| Crystal | Space group | Functional | Result |
|---|---|---|---|
| Ru$_2$AgNi intermetallic | P4mm, tetragonal | DFT (PBEsol) | D(E) averaged from about 0.2 eV below to about 0.2 eV above E$_F$ 1.098 states/eV per atom; ⟨v$_F$⟩ 3.453 10⁵ m/s; G$_{Hill}$ 101.0 GPa; VRH Young's modulus 261.6 GPa; second-order elastic constant C$_{11}$ 405.6 GPa; second-order elastic constant C$_{12}$ 65.40 GPa |
| Ta$_3$V$_2$CN$_4$ | P$\bar{6}$m2, hexagonal | WC | D(E) averaged from about 0.2 eV below to about 0.2 eV above E$_F$ 0.410 states/eV per atom |
| Ti$_6$InBi intermetallic | Pm$\bar{3}$, cubic | DFT-LDA | D(E) averaged from about 0.2 eV below to about 0.2 eV above E$_F$ 1.582 states/eV per atom |
| barium gold gallium germanide BaAu$_2$GaGe | I$\bar{4}$m2, tetragonal | mBEEF | D(E) averaged from about 0.2 eV below to about 0.2 eV above E$_F$ 0.425 states/eV per atom |